DFT results

[r²SCAN+U] MnPd2F8 [C2/c]: Bader partial charge averaged over Mn sites = 2.02 e, Bader partial charge averaged over Pd sites = 1.41 e, Bader partial charge averaged over F sites = -0.61 e
[r²SCAN+U] Cr2 Fe1 K1 O8 [C2/m]: mean combined spin moment of each Fe atom and the polarization it induces = 5 μ_B
[r²SCAN with spin–orbit coupling] Ba1 Ge1 O8 V2 [C2/m]: energy separation of the spin-split valence bands = 0.00 meV, spin-splitting coefficient αVB = 0.00 eV Å, spin-orbit-induced spin splitting in the conduction band = 0.00 meV, SOC-induced spin-splitting parameter α (conduction band) = 0.00 eV Å
[r2SCAN meta-GGA] Cu1 Mg2 Si2 [C2/m]: wavelength at the reflectance minimum = 640 nm, dip reflectance = 45 %
[r2SCAN meta-GGA] La2 Mg4 Pd1 Rh1 [Amm2]: unscreened Drude plasma energy = 3.35 eV, lowest of the three principal unscreened plasma energies = 2.42 eV, energy of the lowest plasmon mode = 11.13 eV, −Re(ε)/Im(ε) at a wavelength of 633 nm = 0.16, fraction of incident sunlight absorbed by an opaque specimen = 40 %, visible transmittance T_vis at a film thickness of 10 nm = 25 %
[r2SCAN meta-GGA] La2 Sn1 Y1 [P4/mmm]: B0 = 47 GPa
[r2SCAN meta-GGA] Ga2 Rh3 Ti1 [Cmmm]: lightness in the CIE L*a*b* color space = 76, a* = -1, b* = -3, C*ab = 3
[r2SCAN meta-GGA] potassium barium hexanitrocuprate(II) [Fmmm]: electron band mass = 3.20 m_e
[r2SCAN meta-GGA] Sc6 Sn1 Zr1 [P4/mmm]: logarithmic derivative of the magnetic moment with respect to volume = 0.94, inverse volume compressibility = 62.6 GPa
[r²SCAN+rVV10] Mn1 Sn1 Te2 [R-3m]: DOS(EF) (with SOC) = 0.05 per eV per atom
[HSE06 hybrid DFT] paramontroseite VO2 [Pnma]: computed VBM–CBM gap = 1.08 eV; vs experimental value: VO2 (monoclinic M1, P21/c): band gap = 0.7 eV (approximate, insulating phase below 68 C)
[r2SCAN meta-GGA] SrMgPtZn2 [Imm2]: DOS(EF) (with SOC) = 0.42 per eV per atom
[r²SCAN+rVV10] Se3 Tl2 Zr1 [P2_1/m]: volume = 27.9 Å³ per atom
[r2SCAN meta-GGA] Ir3 Nb2 Ta1 [P4/mmm]: unscreened Drude plasma energy = 7.35 eV, lowest of the three principal unscreened plasma energies = 6.79 eV, energy of the lowest plasmon mode = 13.52 eV, fraction of incident sunlight absorbed by an opaque specimen = 37 %, visible transmittance T_vis at a film thickness of 10 nm = 15 %, spectral width of the hyperbolic regime = 0.00 eV
[r2SCAN meta-GGA] 24R-SiC [R3m]: Bader partial charge averaged over Si sites = 2.88 e, Bader partial charge averaged over C sites = -2.88 e
[r²SCAN+rVV10] Ag2 Cl7 Cs1 K2 [I4/mmm]: reflectivity (450 nm) = 2 %, reflectivity (550 nm) = 4 %, reflectivity (633 nm) = 21 %, reflectivity (650 nm) = 29 %
[r2SCAN meta-GGA] plutonium(III) oxysulfide [P6_3/mmc]: Pu spin moment magnitude (with SOC) = 4.12 μ_B, total spin magnetic moment with spin-orbit coupling = 4.84 μB per formula unit
[r²SCAN+U+rVV10] Cl8 V3 [C2/m]: effective hole mass parallel to b = 8.3 m_e, hole effective mass along a = 8.4 m_e
[r²SCAN+rVV10] Br1 I1 P2 Sr4 [R-3m]: bulk-to-shear modulus ratio = 1.57, longitudinal wave speed cL = 4.00 km s⁻¹, shear sound velocity = 2.35 km s⁻¹, average speed of sound = 2.60 km s⁻¹, TD = 242 K, minimum lattice thermal conductivity κ_min = 0.47 W m⁻¹ K⁻¹
[r2SCAN meta-GGA] Ga1 V1 [P2_1/m]: minimum V–Ga interatomic distance = 2.53 Å
[r²SCAN with spin–orbit coupling] Cr1 Ga1 Ta1 [Imma]: MCA constant = 6.57 MJ/m³, MCA energy = 1.8 meV per magnetic atom
[r2SCAN meta-GGA] Ag2 Ca3 Zn9 [Immm]: Bader partial charge averaged over Ca sites = 1.37 e, Bader partial charge averaged over Ag sites = -0.55 e, Bader partial charge averaged over Zn sites = -0.33 e
[r2SCAN meta-GGA] Ni12 Ti3 Zr1 [P4/mmm]: heat of formation = -0.43 eV/atom
[r2SCAN meta-GGA] Mg5 Sn1 Zn4 [P4/mmm]: minimum Mg–Zn interatomic distance = 2.82 Å, minimum Mg–Sn interatomic distance = 3.22 Å